Calculated properties

Crystal  Symmetry  Method  Result
triclinic Na2Mg(SeO4)2·2H2O  P-1, No. 2  DFT (r2SCAN)  mean Bader effective charge QB of Na 0.91 e; mean Bader effective charge QB of Mg 1.78 e; mean Bader effective charge QB of H 0.64 e; mean Bader effective charge QB of Se 2.98 e; mean Bader effective charge QB of O -1.21 e
rhombohedral potassium thallium scandium oxide K4Tl3ScO8  R-3m, No. 166  DFT (r2SCAN)  valence-band separation Ev1 − Ev2 0.04 eV